First-principles data

1. reactant complex of the gas-phase reaction HfCpCl3 + B(OH)(OSiH3)2 → Hf(OB(OSiH3)2)Cl3 + CpH, singlet; second reactant: a molecular model of boron's hydroxyl; surface modeled: silica: PBE0-D3(BJ)//ωB97X-D3(BJ) (remark: not checked against measurements) relative enthalpy at 298 K (vs. separated reactants) -32.6 kJ mol⁻¹
2. reactant complex of the gas-phase ligand exchange WH2Cp2 + Al(CH3)3 → WH2(CH3)Cp + Al(CH3)2Cp, spin multiplicity 1: PW6B95-D3(BJ)//ωB97X-D3(BJ) (remark: not checked against measurements) relative enthalpy at 298 K (vs. separated reactants) -77.8 kJ mol⁻¹